First-principles data

LaFe2SiP in I4mm by r2SCAN -> E_form -0.69 eV atom⁻¹
Ni3MoTe4 in P-43m by r2SCAN -> density of states at the Fermi level with spin-orbit coupling 0.68 per eV per atom
BaIrAl3 in Imma by r2SCAN -> free-carrier plasma energy without interband screening 1.76 eV, lowest unscreened intraband plasma energy over electric-field directions 1.67 eV, energy of the lowest plasmon mode 12.43 eV, total solar absorptance of an opaque surface 52 %, visible light transmittance of a 10 nm film 23 %, hyperbolic bandwidth 0.00 eV
La2CuAu in Pmn2_1 by r2SCAN -> average Bader charge of La 1.30 e, average Bader charge of Cu -0.98 e, average Bader charge of Au -1.62 e
NiPd3Ge4 in Pm by r2SCAN -> color coordinate L* 80, CIELAB a* -2, CIELAB b* (+ yellow, − blue) 1, C* 2
Rh4Zn2GaSi in P4/mmm by r2SCAN -> bulk elastic modulus 221 GPa
RbRuTeO6 in P312 by HSE06 -> calculated minimum direct energy gap 2.39 eV
RbLaCdSe3 in Cmcm by r2SCAN+rVV10 -> closest Cd–Se contact distance 2.60 Å, closest La–Se contact distance 3.02 Å, closest Rb–Se contact distance 3.45 Å
MgHg2Te3 in Cc by r2SCAN+rVV10 -> average Bader volume of Mg 7.7 Å3, average Bader volume of Hg 29.8 Å3, average Bader volume of Te 46.1 Å3
Sc2GaGe in Amm2 by r2SCAN -> abs. cross section per particle volume (small sphere in water, 400–700 nm) 14 μm²/μm³, abs. cross section per particle volume (small sphere in water, 700–1350 nm) 8.1 μm²/μm³
VW7 in R-3m by r2SCAN -> density of states at the Fermi level with spin-orbit coupling 0.36 per eV per atom, cohesive energy Ec including the spin-orbit interaction 7.28 eV atom⁻¹
Ni8PtAs2 in Cm by r2SCAN -> V/N 12.0 Å³ per atom